Computed values

| crystal | symmetry | system | functional | remark | result |
|---|---|---|---|---|---|
| VW2GeSi5 | I4mm | (110) surface, 4.5 Å film | DFT (r2SCAN) | - | average DOS within approximately ±0.2 eV of the Fermi level 0.555 states/eV per atom |
| (101) Ca4AuZn surface | P4/mmm, #123 | 10.5 Å film | DFT (PBEsol) | - | average DOS within approximately ±0.2 eV of the Fermi level 0.976 states/eV per atom |
| (100) Hf2PdCu2 surface | P4/mbm, #127 | 3.4 Å film | DFT (r2SCAN) | doubtful | average DOS within approximately ±0.2 eV of the Fermi level 0.924 states/eV per atom |
| (10-11) ordered W0.5Mo0.5Ru3 surface | P-3m1, #164 | 8.3 Å film | DFT (LDA) | - | average DOS within approximately ±0.2 eV of the Fermi level 1.107 states/eV per atom |
| (10-10) ordered Sc2AgIn0.5Al0.5 surface | R-3m, #166 | 7.0 Å film | EV93 | - | average DOS within approximately ±0.2 eV of the Fermi level 1.028 states/eV per atom |
| CoPdSb2 | P-3m1, #164 | - | HISS | - | average DOS within approximately ±0.2 eV of the Fermi level 0.413 states/eV per atom; average vF 7.307 10⁵ m/s |
| (110) RuB surface | I4_1md, #109 | 6.0 Å film | DFT (r2SCAN) | - | average DOS within approximately ±0.2 eV of the Fermi level 0.634 states/eV per atom |
| (10-10) MgCu2 surface | P6_3/mmc, #194 | 12.8 Å film | DFT (PBEsol) | - | average DOS within approximately ±0.2 eV of the Fermi level 0.376 states/eV per atom |
| Sc3PdO | I4/mcm, #140 | - | HISS | - | average DOS within approximately ±0.2 eV of the Fermi level 0.508 states/eV per atom |
| (11-20) Zr3NbN4 surface | R-3m, #166 | 6.4 Å film | r²SCAN+rVV10 | - | average DOS within approximately ±0.2 eV of the Fermi level 0.496 states/eV per atom |
| (100) IrCu3 surface | P4/nmm, #129 | 5.4 Å film | DFT (r2SCAN) | - | average DOS within approximately ±0.2 eV of the Fermi level 0.744 states/eV per atom |
| Ni3AsS | - | (010)-cut slab, about 13 Å thick (on the ordered crystal's own axes), with Te for the outermost S | DFT (r2SCAN) | - | average DOS within approximately ±0.2 eV of the Fermi level 0.670 states/eV per atom |